Calculated properties

At the WC level, the Cd2SeTe(11-20) surface (P3m1, No. 156) (4.5 Å film) (remark: doubtful: it includes the strain energy of another functional's geometry) shows a surface formation energy of 0.22 J/m^2.
According to PET-MAD-S 1.6 (machine-learned potential), the rock salt hafnium carbide(110) surface (8.1 Å film) has a surface formation energy of 3.82 J/m^2. As measured, HfC (phase not stated) has a mean surface energy of 2.13 J/m² (1723 K, multiphase equilibrium).
At the rigid-ion Morse (force field) level, the ZnMg3O4(010) surface (C2/m, No. 12) (7.5 Å film) shows a surface formation energy of 2.00 J/m^2.
According to LAK, the (001) surface of Li4NH (I41/a) (4.9 Å film) (remark: doubtful: it includes the strain energy of another functional's geometry) has a surface formation energy of 0.80 J/m^2.
At the optB86b-vdW level, the (010) surface of MgZnO2 (Pmc21) (5.6 Å film) (remark: doubtful: it includes the strain energy of another functional's geometry) shows a surface formation energy of 1.44 J/m^2.
At the DFT (PBE) level, the Al6Co(001) surface (Immm, No. 71) (9.8 Å film) shows a surface formation energy of 0.84 J/m^2.
At the DFT (PBEsol) level, the WTaO4(100) surface (Cmmm, No. 65) (7.0 Å film) shows a surface formation energy of 1.49 J/m^2.
At the LDA (VWN) level, the (111) surface of L12 Fe3Pt (Pm-3m) (8.5 Å film) (remark: doubtful: it includes the strain energy of another functional's geometry) shows a surface formation energy of 2.50 J/m^2.
At the r2SCAN+rVV10 level, the (001) surface of TiAl2 (I41/amd) (12.2 Å film) (remark: doubtful: it includes the strain energy of another functional's geometry) shows a surface formation energy of 1.91 J/m^2.
According to RPBE, the SnSiO4(100) surface (P-421m, No. 113) (4.5 Å film) (remark: doubtful: it includes the strain energy of another functional's geometry) has a surface formation energy of 0.11 J/m^2.
At the PET-OMat-S (machine-learned potential) level, the (100) surface of La2Sb (I4/mmm) (7.0 Å film) shows a surface formation energy of 0.67 J/m^2.
At the r2SCAN+D3(BJ) level, the Li2ClF(110) surface (P4/mmm, No. 123) (21.2 Å film) shows a surface formation energy of -0.12 J/m^2.
At the DFT (PBE) level, the (0001) surface of Ni3Sn (P63/mmc) (8.4 Å film) (remark: doubtful: it includes the strain energy of another functional's geometry) shows a surface formation energy of 1.30 J/m^2.
At the r2SCAN meta-GGA level, the fluorite-type nickel disilicide(111) surface (15.6 Å film) (remark: doubtful: it includes the strain energy of another functional's geometry) shows a surface formation energy of 1.13 J/m^2.
At the DFT (PBE) level, the CoFe3B2(110) surface (Fmm2, No. 42) (5.4 Å film) shows a surface formation energy of 2.66 J/m^2.
At the PET-OMAD-S (machine-learned potential) level, the D022 niobium trialuminide(100) surface (5.7 Å film) shows a surface formation energy of 2.07 J/m^2.